Within CCSD(T)//PBE0-D3(BJ), the gas-phase reaction SiH3N(C(CH3)(NCH(CH3)2))(CH(CH3)2) → HiPr-amd + SiH2 (HiPr-amd: N,N'-diisopropylacetamidine) (remark: the same calculation in ωB97M-V missed its lab check on main-group barriers; the saddle lies below the separated products) is found to have an activation enthalpy at 298 K (one step) of 144.7 kJ mol⁻¹.

Within PBE0-D3(BJ), the gas-phase reaction WOF4 + SiH4 → W(O)HF3 + SiH3F (remark: not checked against measurements) is found to have a ΔH‡ (298 K), one step, relative to separated reactants of 96.3 kJ mol⁻¹ and an activation entropy at 298 K and 1 bar for a single step, relative to separated reactants of -136 J/(mol K).

the gas-phase reaction Si(CH3)2(N(CH3)2)2 + Si(CH3)(OSiH3)3 → Si(CH3)3(N(CH3)2) + Si(OSiH3)3(N(CH3)2) (second reactant: a molecular model of a methyl; surface modeled: a low-k organosilicate) was studied in PBE0-D3(BJ)//ωB97X-D3(BJ) (remark: not checked against measurements), where its activation enthalpy at 298 K relative to the separated reactants on the singlet surface equals 226.0 kJ mol⁻¹.

Within CCSD(T)//ωB97X-D3(BJ), the protonolysis reaction MoF6(g) + N2H4(g) → Mo(NH2NH)F5(g) + HF(g) (remark: the same calculation in ωB97M-V missed its lab check on activation energies; its basis overbinds saddles with such heavy atoms, so the barrier is probably too low) is found to have an activation enthalpy at 298 K relative to the separated reactants on the singlet surface of 18.0 kJ mol⁻¹.